Computed values

| formula | space group | method | bulk modulus B [GPa] |
|---|---|---|---|
| BaInAs | Pnma | r2SCAN+rVV10 | 40 |
| monoclinic ordered YAgTe$_{1.5}$Se$_{0.5}$ | Cm, No. 8 | r2SCAN+rVV10 | 50 |
| monoclinic BaF$_7$MnZn | P2$_1$/c, No. 14 | r2SCAN+U | 62 |
| orthorhombic ordered Ta$_{0.5}$Nb$_{0.5}$Ni$_3$ | Pmm2, No. 25 | r²SCAN | 237 |
| triclinic Ba$_3$Ga$_4$O$_9$ | P$\bar{1}$, No. 2 | r²SCAN | 77 |
| Y2Mn2B2C | C2/m | r²SCAN | 126 |
| tetragonal AgCaSi$_2$Zn | I$\bar{4}$m2, No. 119 | r²SCAN | 82 |
| trigonal Ba$_3$InSn$_8$ | P3m1, No. 156 | r²SCAN | 23 |
| 3BS (H$_2$O$_8$Pb$_4$S) | - | r2SCAN+rVV10 | 34 |
| MgFeAlO4 | P4122 | r2SCAN+U | 198 |
| tetragonal Ni$_5$Rh$_3$ | I$\bar{4}$m2, No. 119 | r²SCAN | 227 |
| tetragonal Cu$_2$Ga$_2$IrNiTi$_2$ | P$\bar{4}$m2, No. 115 | r²SCAN | 180 |
| tetragonal HoZnSn2 | No. 129 | r²SCAN | 69 |
| hexagonal CaGe$_3$Ir$_6$Si | P$\bar{6}$m2, No. 187 | r²SCAN | 228 |
| orthorhombic Au$_2$La$_3$N | Cmcm, No. 63 | r²SCAN | 66 |
| La2Ru4IrB4 | Fmmm | r²SCAN | 187 |